First-principles data

## the third transition state in the aqueous cleavage of the Si-Ge bond of Si(GeH3)3-GeH3 (a cluster model of SiGe) by water (helped by NH3), 3 further explicit waters, etchant at 1 mol/L, associative path; at this point: H transfer
B3LYP-D4/C-PCM results
Si-Ge distance (bond to the leaving group): 4.115 Å
magnitude of the imaginary frequency: 1292 cm-1

## second transition state in the aqueous cleavage of the Si-Ge bond of Si(OH)2-Ge on an edge of a ten-atom cage cut from silicon and capped with H, as on a (100) face, with Si elsewhere (a cluster model of SiGe) by water, 3 further explicit waters, in pure water, associative path; at this point: Si-Ge breaks and H transfer
B3LYP-D4/C-PCM results
Si-Ge distance (bond to the leaving group): 3.443 Å
magnitude of the imaginary frequency: 330 cm-1

## TS3 (aq.) of Si-Ge bond hydrolysis in cluster SiH(OH)2-GeH3 modelling SiGe, water attack assisted by NH3, 3 further explicit waters, etchant at 1 mol/L, associative path; at this point: H transfer
B3LYP-D4/C-PCM results
Si-Ge distance (bond to the leaving group): 4.192 Å
magnitude of the imaginary frequency: 1380 cm-1